Crystal, Symmetry, System, Functional, Result
Ca6ZrSe8, Fm-3m, at 4 GPa, r2SCAN, frequency of the lowest Γ-point optical mode (negative values denote imaginary frequencies) 78.73 cm^-1; ε_∞ (isotropic average) 5.624; mean long-wavelength refractive index 2.371; extraordinary minus ordinary refractive index 0.000
tetragonal Sc₄AsS₄, "I4/m, No. 87", -, PBEsol, frequency of the lowest Γ-point optical mode (negative values denote imaginary frequencies) 88.74 cm^-1; phonon resistivity ρ_ph perpendicular to c at room temperature 32.58 μΩ-cm; phonon contribution to the c-axis resistivity at room temperature 28.33 μΩ-cm; electron-phonon coupling parameter 0.240; electronic MFP λ_e (T = 300 K) 9.581 nm